Simulation summary

Co2Ni2PdSi10 [Imm2] by r2SCAN -> DOS within ~0.4 eV of E_F 0.169 states/eV per atom, ΔH_mix relative to Co2Ni3Si10 (Immm) and Co2Pd3Si10 (Immm) 9.741 meV atom⁻¹
PtNi2Al3 [P4/mmm], Cd_{Al} center (14-fold site), 1 in 12 by HSE06 -> DOS within ~0.4 eV of E_F 0.282 states/eV per atom
Pt9Zn2Sn [P4/mmm], Va_{Zn}^{×} center, 24-atom cell by r2SCAN -> DOS within ~0.4 eV of E_F 0.712 states/eV per atom
Mg4Au3Cu [R-3m], neutral Au vacancy (8-fold site), 32-atom cell by PBEsol -> DOS within ~0.4 eV of E_F 0.289 states/eV per atom
LaIr2PdAl4 [R-3m], Cd substituting for Al (13-fold site), 1 in 16 by HSE06 -> DOS within ~0.4 eV of E_F 0.300 states/eV per atom
WMo2Ge3Si3 [Cm], Va_{Mo}^{×} center (next to 6 Ge and 4 Si), 27-atom cell by r2SCAN+D3(BJ)-ATM -> DOS within ~0.4 eV of E_F 0.159 states/eV per atom
Ru2CoCu4Al [R3m], Sn substituting for Al, 1 in 4 by PBEsol -> DOS within ~0.4 eV of E_F 0.784 states/eV per atom, degree of spin polarisation around E_F -14.65 %, net spin magnetization integrated over the cell 9.107 μB, maximum local spin moment 1.610 μB
TiNi3Zn2 [P-3m1], Ag_{Zn} center (site 1 of 3), 1 in 12 by r2SCAN -> DOS within ~0.4 eV of E_F 0.659 states/eV per atom